DFT results

Q: What does PBE give for Zn₂MgO₃ (P3̄m1) (P = 6 GPa)?
A: The static relative permittivity is 17.9.

Q: What does PBEsol give for Zr4PtZn (C2/m)?
A: The atomic volume is 19.6 Å³ per atom.

Task: estimate the rSCAN result for sodium orthothioborate (C2/c).
Answer: calculated energy band gap 2.92 eV

Q: What does mBJ give for InGa₂N₃ (R3) (+1.6% [0001] uniaxial strain)?
A: The me* is 0.18 mₑ.

Task: estimate the PBEsol result for CuCo₃ (P3̄m1).
Answer: heat of formation 0.03 eV/atom

Q: What does r2SCAN give for SnGeSi (Pmm2) (-0.75% [001] uniaxial strain)?
A: The unit cell dimension a is 4.148 Å, the unit-cell edge length b is 4.179 Å, the unit cell dimension c is 17.62 Å, the density is 4.771 g/cm³, the average distance from each atom to its closest neighbor is 2.510 Å and the shortest Si–X distance (X in the first shell) is 2.423 Å.

Q: What does PBEsol give for NbHfSr₂O₆ (P4/mmm)?
A: The heat of formation is -3.17 eV/atom.

Task: estimate the AM05 result for Ta₂LiRbO₆ (Fm3̄m) (P = 2.5 GPa).
Answer: me* 0.38 mₑ